| crystal | system | method | spin population summed over all S atoms [electrons] | spin population summed over all Si atoms [electrons] |
|---|---|---|---|---|
| c-silicon | substitutional sulfur atom, charge +1, spin 1/2, about C3v symmetry | PBEsol on HSE06 geometries | 0.05 | 0.95 |